Calculated properties

r²SCAN+rVV10 gives VS₃ (P2₁/m, monoclinic) an E_f of -0.79 eV per atom. r²SCAN+rVV10 gives LaBi2O4Cl (P4/mmm) an E_f of -2.24 eV per atom. HSE06 hybrid DFT gives Zn₄OSe₃ (P-43m, cubic) an E_f of -0.92 eV per atom. r2SCAN meta-GGA predicts that Ni₂Fe₇ (P-3m1, trigonal) has an E_f of -0.04 eV per atom. r2SCAN meta-GGA predicts that VCuK₂S₄ (Fddd, orthorhombic) has an E_f of -1.21 eV per atom. r2SCAN meta-GGA gives AlTiGe (Cmcm, orthorhombic) an E_f of -0.45 eV per atom. r2SCAN meta-GGA gives tetragonal Nb₃Si an E_f of -0.48 eV per atom. r²SCAN+U predicts that Sn₃Co₃Li₄Sb₂O₁₆ (Cm, monoclinic) has an E_f of -1.82 eV per atom. vdW-DF-cx predicts that As3Se2 (R-3m) has an E_f of 0.04 eV per atom. r2SCAN meta-GGA predicts that GaNa₃S₃ (P2₁/c, monoclinic) has an E_f of -1.24 eV per atom. HSE06 hybrid DFT predicts that InNaK₂As₂ (Ibam, orthorhombic) has an E_f of -0.57 eV per atom. r2SCAN meta-GGA gives LaPbCsF₆ (Imm2, orthorhombic) an E_f of -3.46 eV per atom. r²SCAN+U+rVV10 gives Mo₃RbCl₇ (C2/c, monoclinic) an E_f of -1.11 eV per atom. r2SCAN meta-GGA gives Ru₃Sr₂O₁₀ (C2, monoclinic) an E_f of -1.66 eV per atom. DFT-LDA gives ZrK₂Ge₂O₇ (C2/c, monoclinic) an E_f of -2.51 eV per atom. r²SCAN+rVV10 predicts that V3Mn2Ru (P4/mmm) has an E_f of -0.26 eV per atom.